the reactant complex of the gas-phase protolysis RuF5 + HBr → RuBrF4 + HF, quartet
functional: ωB97X-D3(BJ)
H-F bond distance (bond that forms during the reaction): 2.58 Å
Mayer bond index of the H-F bond that the reaction creates: 0.00

pre-reaction complex of the gas-phase protolysis GaF3 + PH3 → Ga(PH2)F2 + HF, singlet state
functional: ωB97X-D3(BJ)
H-F bond distance (bond that forms during the reaction): 3.71 Å
Mayer bond index of the H-F bond that the reaction creates: 0.00

gas-phase RuOF4 + (CH3)2NNH2 ⟶ RuO(CH3N(CH3)NH)F3 + HF
functional: ωB97X-D3(BJ)
H-F bond length in the second product (bond formed by the reaction): 0.93 Å
Mayer bond order (MBO) of the newly formed H–F bond in the second product: 0.97

the gas-phase protolysis Pt(NH2)F5 + NH3 → Pt(NH2)2F4 + HF
functional: ωB97X-D3(BJ)
H-F bond length in the second product (bond formed by the reaction): 0.93 Å
Mayer bond order (MBO) of the newly formed H–F bond in the second product: 0.97

intermediate in the gas-phase protonolysis reaction IrF6 + PH3 → Ir(PH2)F5 + HF, quartet, reactive bonds: old Ir-F and new H-F only
functional: ωB97X-D3(BJ)
H-F bond distance (bond that forms during the reaction): 1.01 Å
Mayer bond index of the H-F bond that the reaction creates: 0.70

WHF5 + H2 → WH2F4 + HF TS (protolysis, gas phase), singlet reaction channel
functional: ωB97X-D3(BJ)
interatomic distance R(H-F) of the incipient bond: 1.19 Å
MBO of the forming H–F bond: 0.40

IrF5I + HI → IrF4I2 + HF TS (protolysis, gas phase), quartet path, step 1 of 2
functional: ωB97X-D3(BJ)
H-F bond distance (bond that forms during the reaction): 2.55 Å
Mayer bond index of the H-F bond that the reaction creates: 0.00

TS of the protolysis MoF5(g) + (CH3)3CNH2(g) → Mo((CH3)3CNH)F4(g) + HF(g), on the doublet surface
functional: ωB97X-D3(BJ)
interatomic distance R(H-F) of the incipient bond: 1.02 Å
MBO of the forming H–F bond: 0.72